Computed values

Q: What does r²SCAN+rVV10 give for an In atom (bonded to 3 C, and to F of the surface) of intact adsorbed InMe3 on non-crystalline Al$_2$O$_3$ carrying 7.2 fluorine atoms per nm² of surface (coverage 0.90 × 10¹⁴ cm⁻²) (remark: one small patch, and a learned potential made the glass; the surface is metastable, as it has a lower form; at best metastable, as a reacted form is lower; a bond of the surface opens)?
A: The length of the shortest indium–carbon bond is 2.13 angstrom, the length of the longest indium–carbon bond is 2.52 angstrom, the In–F bond length to the surface is 2.22 angstrom and the Δz above the uppermost heavy atom of the adsorbate-free surface is 1.3 angstrom.